TaNi2Al3 (P4/mmm, no. 123), (110) face, film 4.0 angstroms in thickness by HSE06 (remark: doubtful) → D(E) averaged from about 0.2 eV below to about 0.2 eV above E_F 0.360 states/eV per atom
VNi2Si3 (P-4m2, no. 115) by r2SCAN → D(E) averaged from about 0.4 eV below to about 0.4 eV above E_F 0.592 states/eV per atom, isotropic shear modulus μ (Hill approximation) 76.63 GPa, VRH-averaged elastic modulus E 200.9 GPa, elastic constant C11 313.0 GPa, elastic constant C12 75.92 GPa, elastic constant C13 136.1 GPa